## reaction Mo(PhEt)2* + O* → Mo(PhEt)* + cyclo[C(CH2CH3)(O)CHCHCHCHCH]* on Mo(321), PhEt: ethylbenzene
harmonic transition-state theory on rev-vdW-DF2 results
remark: this method missed its lab check on barriers; close to its periodic image, so may depend on the cell's size; the saddle is only one stage's, and another may be higher; DFT didn't follow the whole path
base-10 logarithm of the per-site forward rate constant in s⁻¹ at 200 °C and unit coverages: -13.0
base-10 logarithm of the per-site forward rate constant in s⁻¹ at 300 °C and unit coverages: -8.6
base-10 logarithm of the per-site forward rate constant in s⁻¹ at 400 °C and unit coverages: -5.6
log10(k_rev/s⁻¹) at 300 °C, per site at unit coverages: 1.6

## reaction Ru(chd)(CO)3* → Ru(CO)3* + chd* on Ru(0001) precovered with 1.3 chd per nm², 1.59 nm² cell, chd: 1,3-cyclohexadiene
harmonic transition-state theory on r²SCAN+rVV10//rev-vdW-DF2 results
remark: the same calculation in rev-vdW-DF2 missed its lab check on clean surfaces' barriers; the search may have missed a lower arrangement of the layer; may be too fast, as any rise to the separated fragments isn't counted
200 °C forward rate constant, log10(k/s⁻¹): 1.8
300 °C forward rate constant, log10(k/s⁻¹): 4.0
400 °C forward rate constant, log10(k/s⁻¹): 5.6
log10 of the unblocked reaction probability per gas-surface encounter at 300 °C (no blocking by the layer): 0.0